Computed values

hexagonal tantalum diboride (P6/mmm, hexagonal), additional atom of titanium, occupying a B site after displacing its B atom
functional: r²SCAN
q_Bader(Ti): 0.93 e
μ(Ti): 0 μ_B
Ω_rel: 25.3 Å^3
minimum Ti-B distance: 1.99 angstrom

α-cristobalite SiO₂(101) with 4.9 Si-H sites per nm², surface Si atom (bonded to 3 O, and to O of the adsorbate; 0.1 Å below the adsorbate-free surface's top heavy atom) beside reacted O2 (turned into HO2 (with H from the slab, on Si)), surface concentration Γ = 0.61 nm⁻²
functional: r2SCAN ΔSCF on r2SCAN+rVV10 geometries
remark: its lab check passed, but had no case like this; other products may be lower
BE(Si 2p3/2) relative to E_vac of the surface prior to adsorption (single-line experimental calibration): 108.37 eV
Si 2p3/2 chemical shift referenced to the substrate's own Si 2p3/2 line: -0.01 eV
Si 2p3/2 initial-state shift vs. the substrate line: -0.08 eV
final-state (screening) contribution to the Si 2p3/2 binding energy shift from the substrate line: 0.07 eV

reaction Ta((CH3)3CN)(N(CH3)2)* → Ta(N(CH3)2)* + (CH3)3CN* on Al-terminated Al3Ta(110) precovered with 17.2 Al per nm², 1.4 nm² surface supercell
functional: r2SCAN+rVV10//rev-vdW-DF2
remark: the same calculation in rev-vdW-DF2 missed its lab check on clean surfaces' barriers; the surface itself rearranges; the barrier may be too high, as the path starts above the reactants' lowest state; the saddle has no imaginary mode on a rigid slab; a lower path, on which other bonds change too, may exist
forward activation barrier from the adsorbed reactant: 1.03 eV

Ru2Al3 (I4/mmm), Cl on Al's site near Al on Ru's site
functional: RPBE + defect scattering theory
remark: not checked against measurements
orientationally averaged specific residual resistivity (dilute limit): 59.7 μΩ cm per at.%

Si(111), with one Br on each top Si atom, etch step (*Si)3SiBr + Cl(g) → Si-Cl-Si, with the radical bridging the two atoms whose bond has parted (Cl• breaking the Si-Si back bond), 1.15 nm² cell
functional: r2SCAN+rVV10
remark: this method missed its lab check on barriers; a higher saddle may lie on the way; a lower path may exist; any barrier to the etchant's arrival is left out; semilocal DFT tends to lower or remove radicals' barriers; the saddle covers only a later part of the step; the saddle covers only part of the step
reverse reaction barrier with an intermediate as the initial state: 0.17 eV

bare (110)-oriented molybdenum surface, C atom (in C2H6N; bonded to 3 H and N; one of 2 alike) of the adsorbed product of the step Hf(NMe2)4 → Hf(NMe2)3* + NMe2*, surface concentration Γ = 0.89 nm⁻²
functional: PBEsol ΔSCF on r2SCAN+rVV10 geometries
remark: not checked against measurements; the product may have lower forms
core-level C 1s binding-energy shift (relative to C bonded to 3 H and N in gaseous Hf(NMe2)4, a mean over 8 such atoms, after adding the adsorbate-free surface's work function): -0.80 eV

second intermediate along the pathway by which H₃PO₄ breaks the Si–O bond of SiF₃-OSiH₃ (a cluster representing SiO₂) in water, no further explicit waters, etchant at 1 mol/L, associative path; at this point: adduct
functional: B3LYP-D4/C-PCM
distance between the central Si and the leaving O: 1.897 angstrom

Re-doped β-Ga₂O₃ (C2/m, 4.17% of Ga sites substituted, 1.6×10²¹ cm⁻³), charge-neutral periodic doping, site bonded to 6 oxygen atoms, cell fixed to the undoped r2SCAN lattice, dopant site symmetry m, no spin-orbit interaction
functional: LAK on r2SCAN geometries
remark: not checked against measurements; dopant states pin the Fermi level, so the carrier count is an estimate
computed mean position of the majority-spin Re d level in the band gap with respect to the valence band top: 2.43 eV
computed E_min(Re d, majority spin, gap) − E_VBM: 2.19 eV
computed upper edge of the majority-spin rhenium d level in the band gap above the valence-band maximum: 2.67 eV
filling of the majority-spin Re d level in the gap: 100 %
fraction on Re of the majority-spin Re d level in the gap: 77 %

zircon-type hafnium silicate, defect pair of a Ti dopant on a Hf site and the O vacancy, charge -1, spin 1/2, about Cs symmetry, nucleus: O with 1 Si at 1.62 Å, 1 Hf at 2.09 Å and 1 Ti at 2.24 Å, 2.24 Å from the atom with the most spin, mean of 2 alike
functional: PBEsol on HSE06 geometries
Fermi contact hyperfine coupling a_iso of ¹⁷O: 1.65 MHz
anisotropic ¹⁷O hyperfine coupling constant b (A∥ = a + 2b): -0.82 MHz
¹⁷O NQCC: -2.44 MHz
local spin population from Voronoi analysis: 0.002 electrons

germanium-I, Ag at a substitutional site, at the measured lattice, charge -2, spin 1/2, about Cs symmetry, nucleus: Ge with 4 Ge at 2.45 to 2.46 Å, 4.01 Å from the atom with the most spin, mean of 2 alike
functional: r2SCAN on HSE06 geometries
remark: probably depends on the cell's size; sensitive to the k-mesh
local spin population from Voronoi analysis: 0.032 electrons

indium gallium oxide (amorphous, 1 In per 5 Ga), O atom (bonded to 3 Ga; to 1 In and 2 Ga without the defect; 3.83 Å from the defect) at an O vacancy holding one H (charge -1; as H on metal; the missing O was bonded to 1 In and 2 Ga; nearest metals In at 1.8 Å, Ga at 2.0 Å, Ga at 2.2 Å, Ga at 3.3 Å and Ga at 3.5 Å)
functional: HSE06 on r2SCAN geometries
remark: such values missed their lab check; a learned potential made the glass; metals trap two of the electrons, and in HSE06 such forms are almost never as stable as charge +1
¹⁷O NMR quadrupolar coupling parameter C_Q: 5.67 MHz

wurtzite aluminum nitride, P dopant on an Al site, overall spin moment 1 μB when the defect charge is +1, 0 μB when it is 0, metastable arrangement when it is +1
functional: r²SCAN
remark: one charge is never the lowest (negative U)
generalized coordinate change ΔQ, charge states +1/0: 2.57 amu^½ Å
largest atomic displacement between the +1 and 0 charge states: 0.52 angstrom

amorphous In-Ga-Zn oxide (In:Ga:Zn = 4:2:3), O atom (bonded to 3 In and 1 Zn; 3.63 Å from the defect) at an O vacancy with one H 2.2 Å away (charge -1; as H on metal; the missing O was bonded to 2 In and 2 Ga; the metals nearest to the vacant site are In at 1.5 Å, Zn at 1.7 Å, In at 2.3 Å, Ga at 2.8 Å and Ga at 3.7 Å)
functional: r²SCAN
remark: such values missed their lab check; a learned potential made the glass; metals trap two of the electrons, and in HSE06 such forms are almost never as stable as charge +1
¹⁷O NMR quadrupolar coupling parameter C_Q: 2.37 MHz
EFG asymmetry parameter η: 0.31

indium zinc oxide (amorphous, 5 In per 1 Zn), O atom (bonded to 4 In at 2.10 to 2.46 Å), pristine, quenched model 6
functional: r²SCAN
remark: such values missed their lab check; a learned potential made the glass
¹⁷O NMR quadrupolar coupling parameter C_Q: 4.00 MHz
EFG asymmetry parameter η: 0.59

zinc-blende indium phosphide (F4̄3m, cubic), defect pair of a N dopant on a P site and the P vacancy, charge 0, spin 1/2, about C1 symmetry, nucleus: In with 3 P at 2.58 to 2.66 Å and 1 In at 3.24 Å, 4.24 Å from the atom with the most spin
functional: HSE06
remark: this charge is never the stable one; the isotropic part lacks core polarization
A(¹¹⁵In) principal value (smallest in magnitude): 784 MHz
intermediate-magnitude principal value of the ¹¹⁵In hyperfine tensor: 788 MHz
principal ¹¹⁵In hyperfine coupling constant of largest magnitude: 850 MHz

an O vacancy near the interface of Al2O3 on Si(001), 1.0 Å into the amorphous Al2O3 from interface 2, the lower (001) face of Si against Al2O3, at a site bonded to 2 Al + 1 Si
functional: TASK
remark: one site in one model; one charge is only metastable; a nearby site is lower; a lower state of another sort isn't counted; a lower structure may be missing; the same calculation in HSE06 missed its lab check
trap energy ET − EV for the +2/0 transition, referenced to the Si valence band: -0.61 eV